the boron arsenide (001)/nickel monosilicide interface was studied in r²SCAN with HSE06 band edges (remark: this method failed a lab check: a barrier's change between two contacts on one III–V crystal; this method failed a lab check: a barrier's change between two nitrides or other such compounds on Si or Ge), where its electron barrier equals 1.33 eV and its hole barrier equals 0.429 eV.
the tetragonal BaCu2O2(001)/tetragonal InGaAs2(001) [zincblende (100)] interface was studied in r²SCAN+rVV10, where its work of separation equals 1.55 J/m², its shortest distance across equals 2.19 Å and its interface dipole equals -1.59 eV.